First-principles data

According to r2SCAN+rVV10, an atomically thin sheet of Mo₂ReS₃Se₃ (remark: doubtful: the average over energy may be far from the value at the Fermi level itself, and can even change the other way) has a near-Fermi-level density of states (DOS, window half-width ≈ 0.2 eV) of 0.474 states/eV per atom. According to PBEsol, MgZn<sub>5</sub>STe<sub>5</sub> (P3m1) (at the lattice parameters of CdZn<sub>5</sub>STe<sub>5</sub>) has a compression modulus of 48 GPa.